First-principles data

We ran hybrid DFT (HSE06) on Y3AlO6 in Cmc21 and found that its calculated E_gap is 6.07 eV. We ran r²SCAN+rVV10 on PbBiReO7 in R-3 and found that its magnetic moment is 0.00 μB per atom. When ⅔ F + ⅓ SH on Si(111) at +1% strain is calculated with VASP (PBE), the grafting energy (ΔE_graft) is -0.696 eV per site, the ionisation potential Ip is 5.78 eV and the electron affinity is 5.27 eV. We ran DFT (r2SCAN) on PaO(PO4) in C2/c and found that its E_f is -3.16 eV per atom. We ran DFT (r2SCAN) on tetragonal Ti2Ge2SbS in P4/nmm and found that its magnetic moment is 0.00 μB per atom. We ran RPBE on the (110) tetragonal Zr2Cu surface in I4/mmm and found that its RPBE ΔE_ads(*N) is -2.79 eV. When the (110) tetragonal SrNiSi3 surface in I4mm (without spin polarization) is calculated with DFT (r2SCAN), the workfunction is 3.72 eV. When trigonal MgPt7Ag in P312 is calculated with DFT (PBE), the magnetic moment is 0.00 μB per atom. When monoclinic PbBeF6 in P2_1/c is calculated with DFT (r2SCAN), the magnetic moment is 0.00 μB per atom. We ran hybrid DFT (HSE06) on rhombohedral KNaLu2O4 in R-3m and found that its calculated smallest valence-to-conduction band separation at the same k-point is 5.50 eV. We ran DFT (r2SCAN) on rhombohedral TlY2CuSe4 in R3m and found that its calculated E_gap is 1.34 eV. When the (010) orthorhombic AcOs surface in Cmcm is calculated with DFT (PBE), the specific surface energy is 0.48 J m-2.